DFT results

crystal	symmetry	theory	lowest optical phonon at the zone centre (negative if imaginary) [cm⁻¹]
Fe3Co4Ni5	P4/mmm	EAM (force field)	105.3
Ca2SOCl2	#5	rev-vdW-DF2	-59.20
LiScTiCoCu2Al3	#6	DFT-PBEsol	115.2
CsAsF4	#5	PET-MAD-S 1.6 (machine-learned potential)	63.51